Calculated properties

* amorphous Al2O3 (7.2 F nm⁻²), reaction Al* + F* + SiI4(g) → AlI* + SiFI3(g) at a top Al atom (originally bonded to 2 O and 2 F), 1.11 nm^2 surface supercell: r2SCAN+rVV10 (remark: not checked against measurements; one patch of a glass that a learned potential made; the surface is metastable, as it has a lower form) reaction energy of ligand uptake -0.20 eV
* β-ZrF4(100), reaction Zr(CH3)3* + F* + CH4(g) → Zr(CH3)4* + HF(g) at a top Zr atom (originally bonded to 6 F), 1.54 nm² cell: HSE06-D3(BJ)//r2SCAN+rVV10 (remark: not checked against measurements) reaction energy of ligand uptake 2.96 eV
* fluorinated anatase TiO2(101) (10.3 F nm⁻²), reaction Ti(hfac)2* + F* + Hhfac(g) → Ti(hfac)3* + HF(g) at a top Ti atom (originally bonded to 4 O and 2 F), 1.16 nm^2 surface supercell: RPBE//r2SCAN+rVV10 (remark: not checked against measurements; a state may be metastable; crowded by its periodic images; the last uptake includes an O atom's return to its site) reaction energy of ligand uptake 1.63 eV
* Cl-terminated m-HfO2(-111) (9.2 Cl nm⁻²), reaction Hf* + NMe3(g) → Hf(NMe3)* at a top Hf atom (originally bonded to 4 O and 3 Cl), 1.31 nm^2 surface supercell: ωB97M-V//r2SCAN+rVV10 (remark: not checked against measurements; includes the strain of a crowded layer; may include a rearrangement of the surface) reaction energy of ligand uptake -1.35 eV
* NiCl2(10-14), reaction Ni(CH3CN)* + CH3CN(g) → Ni(CH3CN)2* at a top Ni atom (originally bonded to 5 Cl), 1.44 nm^2 surface supercell: HSE06-D3(BJ)//r2SCAN+rVV10 (remark: not checked against measurements) reaction energy of ligand uptake 0.06 eV
* fluorinated m-HfO2(-111) with 18.3 F/nm², reaction Hf(acac)* + F* + Hacac(g) → Hf(acac)2* + HF(g) at a top Hf atom (originally bonded to already come out onto the surface, 6.3 Å from its site, and has 6 F), rebuilt surface structure, A_cell = 1.31 nm²: r2SCAN+rVV10 (remark: not checked against measurements; the surface has many rebuilt forms, and lower ones may exist; the surface is metastable, as it has a lower form) reaction energy of ligand uptake -0.77 eV
* LaF3(0001), reaction La* + F* + SiH4(g) → LaH* + SiH3F(g) at a top La atom (originally bonded to 9 F), 1.33 nm² cell: rev-vdW-DF2//r2SCAN+rVV10 (remark: not checked against measurements) reaction energy of ligand uptake 1.05 eV
* GaF3 (amorphous), reaction Ga(acac)* + F* + Sn(acac)2(g) → Ga(acac)2* + SnF(acac)(g) at a top Ga atom (originally bonded to 5 F), 1.39 nm^2 surface supercell: rev-vdW-DF2//r2SCAN+rVV10 (remark: not checked against measurements; a state may be metastable; one site of one small amorphous model) reaction energy of ligand uptake -0.35 eV